Calculated properties

crystal  space group  method  result
KNaNdNbO5  P4/nmm  r²SCAN  shear modulus 40.3 GPa; Young's modulus 104 GPa; Poisson ratio 0.29; density 4.64 g/cm³; hydrostatic bulk modulus 81.3 GPa; universal anisotropy index 0.71
Na₂Co₂MnO₆  C2/m  r²SCAN+U  energy above hull 0.0 meV/atom; density 4.65 g/cm³